Simulation summary

Calculations on Ti-terminated PbTiO3(100) (tetragonal perovskite type) with a Ru(0001) overlayer with r2SCAN+rVV10 yield an interface distance d_int of 2.08 angstrom.
With r2SCAN+rVV10 with dielectric-dependent hybrid r2SCAN band edges, we obtain for Si3Ge(112) [diamond structure (110)] on a ZnSiAs2(110) substrate (remark: not checked against measurements) a barrier height for holes going from the film to the substrate of 0.37 eV and a barrier height for electrons going from the substrate to the film of -0.60 eV.